Calculated properties

We ran HSE06 on hexagonal SnMgK2 [P6_3/m] and found that its calculated band gap is 0.00 eV.

We ran HSE06 on Ba3In8Al6Si6O35F2 [C2] and found that its calculated band gap is 3.60 eV.

We ran HSE06 on TiGe2O6 [Pbcn] and found that its calculated band gap is 4.22 eV.

When Ca3BeV12O32 [Cm] is calculated with HSE06, the calculated band gap is 2.45 eV.

We ran r²SCAN on rhombohedral bismuth scandate [R3c] and found that its calculated band gap is 3.60 eV.

When tetragonal Ni5Ge2Si [I4/mmm] is calculated with r²SCAN, the calculated band gap is 0.00 eV.

When orthorhombic LiMoO6As [Pna2_1] is calculated with HSE06, the calculated band gap is 4.40 eV.

When rhombohedral GaTa2Hf2C3 [R-3m] is calculated with r²SCAN, the calculated band gap is 0.00 eV.

We ran HSE06 on rhombohedral N6H24Tl3Mg8OsF27 [R-3] and found that its calculated band gap is 4.05 eV.

We ran HSE06 on As2P2S7 [P21/c] and found that its calculated band gap is 3.29 eV.

When monoclinic Al2Mg3Si3N8 [P2_1] is calculated with HSE06, the calculated band gap is 4.78 eV.

We ran r²SCAN on orthorhombic TaThN3 [Pnma] and found that its calculated band gap is 0.96 eV.

We ran r²SCAN+rVV10 on tetragonal KGe4Nb16Te16 [P4/m] and found that its calculated band gap is 0.00 eV.

We ran evGW0 on rhombohedral SnGeO3 [R-3] and found that its calculated band gap is 4.36 eV.

When Be3SeS2 [Cmc21] is calculated with HSE06, the calculated band gap is 3.75 eV.

When monoclinic TaBiO5 [Cc] is calculated with HSE06, the calculated band gap is 2.12 eV.